First-principles data

We ran harmonic transition-state theory on r2SCAN+rVV10//rev-vdW-DF2 on the reaction CHNH2* → CNH2* + H* on Mo/Si-terminated tetragonal MoSi2(110) (remark: the same calculation in rev-vdW-DF2 missed its lab check on barriers) and found that its log10 of the forward rate constant in s⁻¹ (200 °C) is 9.6, its log10 of the forward rate constant in s⁻¹ (300 °C) is 10.2, its log10 of the forward rate constant in s⁻¹ (400 °C) is 10.7 and its log10 of the backward rate constant in s⁻¹ (300 °C, per site at unit coverages) is 5.9.
We ran harmonic transition-state theory on rev-vdW-DF2 on the reaction HN(CH3)2* → N(CH3)2* + H* on Al-terminated γ-TiAl(110) precovered with 17.5 Al per nm² (slab cell with a surface area of 1.37 nm²) (remark: this method missed its lab check on clean surfaces' barriers) and found that its log10 of the forward rate constant in s⁻¹ (200 °C) is 6.7, its log10 of the forward rate constant in s⁻¹ (300 °C) is 7.8, its log10 of the forward rate constant in s⁻¹ (400 °C) is 8.7, its log10 of the backward rate constant in s⁻¹ (300 °C, per site at unit coverages) is 3.6 and its log10 of the reaction probability per collision from the gas (300 °C) is -0.3.
When Ir(CH<sub>2</sub>CHCHCH<sub>2</sub>)(a) → Ir(CH<sub>2</sub>CHCHCH)(a) + H(a) on the Ir(100) facet is calculated with harmonic transition-state theory on RPBE//rev-vdW-DF2, the log10 of the forward rate constant in s⁻¹ (200 °C) is 7.4, the log10 of the forward rate constant in s⁻¹ (300 °C) is 8.4, the log10 of the forward rate constant in s⁻¹ (400 °C) is 9.1 and the log10 of the backward rate constant in s⁻¹ (300 °C, per site at unit coverages) is 7.3.
We ran harmonic transition-state theory on RPBE//rev-vdW-DF2 on the reaction Ni(dmap)2* → Ni(CH3N(CH3)CH2C(CH3)O)(dmap)* + H* on Ni/Si-terminated NiSi(111) precovered with 3.9 CH3 per nm² (1.54 nm² cell, dmap: 1-dimethylamino-2-propoxide) (remark: a bond is so stretched that an adsorbate may be little more than its pieces; the barrier may be far too high, as the path may not begin at the reactant's lowest pose; the layer rearranges into a higher form than its reference, and a lower one may exist; may be too fast, as any rise to the separated fragments isn't counted) and found that its log10 of the forward rate constant in s⁻¹ (200 °C) is -16.9, its log10 of the forward rate constant in s⁻¹ (300 °C) is -11.4 and its log10 of the forward rate constant in s⁻¹ (400 °C) is -7.4.